First-principles data

Si on Hf's site next to Y on Hf's site in HfO2 (Pca21) (charge 0, spin 1/2, about C1 symmetry, nucleus: Hf with 7 O at 2.08 to 2.34 Å, 3.38 Å from the atom with the most spin) was studied in PBEsol on HSE06 geometries (remark: a lower, rearranged state exists; the electron may be partly the host's own; the isotropic part lacks core polarization), where its A$_{iso}$(¹⁷⁷Hf) equals -10.9 MHz and its dipolar ¹⁷⁷Hf hyperfine coupling constant T (A∥ = a$_{iso}$ + 2T) equals 0.33 MHz. Within PBEsol on HSE06 geometries, an Au-for-Hf substitution in Hf1 O4 Zr1 (Pc) (polar orthorhombic phase, Hf and Zr in alternate (001) planes, charge 0, spin 1/2, about C1 symmetry, nucleus: Hf with 7 O at 2.05 to 2.25 Å, 4.56 Å from the atom with the most spin) (remark: hardly checked against measurements for such a metal; the isotropic part lacks core polarization) is found to have an A$_{iso}$(¹⁷⁷Hf) of -2.18 MHz and a dipolar ¹⁷⁷Hf hyperfine coupling constant T (A∥ = a$_{iso}$ + 2T) of 0.44 MHz.